First-principles data

At the DFT-r2SCAN level, IrCo2NiAl4 (Pmmm) (-2.25% biaxial strain in the (001) plane) (remark: doubtful) shows an E_strained − E_unstrained of 10.91 meV atom⁻¹ and an average in-plane normal stress (+ tensile, − compressive) of -6.116 GPa.
At the r2SCAN+D3(BJ) level, MoSiC2 (P63mc) (+2% biaxial strain in the (0001) plane) shows an E_strained − E_unstrained of 13.35 meV atom⁻¹ and an average in-plane normal stress (+ tensile, − compressive) of 9.087 GPa.
At the DFT (LDA) level, cubic CdTe (+3% shear strain between [110] and [001]) shows an E_strained − E_unstrained of 1.993 meV atom⁻¹ and a shear stress of 0.634 GPa.
According to SevenNet-l3i5 (machine-learned potential), W3MoCrN5 (P3m1) (+1% uniaxial strain along [0001], other dimensions held) has an E_strained − E_unstrained of 2.136 meV atom⁻¹ and a uniaxial tensile stress (negative in compression) of 6.653 GPa.